Simulation summary

We ran r²SCAN on r²SCAN+rVV10 geometries on a Hf atom (in Cl3Hf; bonded to 3 Cl, and to 2 Si of the surface) of the adsorbed product of the step HfCl4 → HfCl3* + Cl* on pristine p(2×2)-reconstructed Si(100) with buckled dimers (adsorption density 0.85 nm⁻²) (remark: the product may have lower forms; less sure, as electrons probably drifted into a level that the hole pulls down) and found that its Bader charge of Hf (with the core hole, counting its charge) is 1.86 e and its adsorbate's gain of Bader electrons with the core hole (which overstates the charge transfer) is 0.75.
When a Hf atom (bonded to 4 I, and to O of the surface) of intact adsorbed HfI4 on α-quartz SiO2(0001) with a geminal silanol surface concentration of 9.7 × 10¹⁴ cm⁻² (adsorption density 0.70 nm⁻²) is calculated with r²SCAN on r²SCAN+rVV10 geometries, the Bader charge of Hf (ground state) is 2.05 e, the Bader charge of Hf (with the core hole, counting its charge) is 1.81 e and the adsorbate's gain of Bader electrons with the core hole (which overstates the charge transfer) is 0.12.
When a Hf atom (in C6H18HfN3; bonded to 3 N, and to 3 O of the surface) of the adsorbed product of the step O-H* + Hf(NMe2)4 → O-Hf(NMe2)3* + HNMe2 on hydroxylated monoclinic HfO2(001), with 7.6 bridging OH per nm² (coverage 0.95 per nm²) is calculated with r²SCAN on r²SCAN+rVV10 geometries (remark: the product may have lower forms), the Bader charge of Hf (ground state) is 2.51 e, the Bader charge of Hf (with the core hole, counting its charge) is 2.56 e and the adsorbate's gain of Bader electrons with the core hole (which overstates the charge transfer) is 0.30.
When amorphous Ta4N5 with one added Hf atom (relaxation started from the biggest holes in the network, averaged over sites) is calculated with r2SCAN meta-GGA (remark: a learned potential made the glass), the Bader charge of Hf (at rest) is 2.06 e, the Bader volume of Hf (at rest) is 11.5 Å³, the magnetic moment of Hf (at rest) is 0.0 μB and the distance from Hf to its nearest atom (at rest) is 2.15 Å.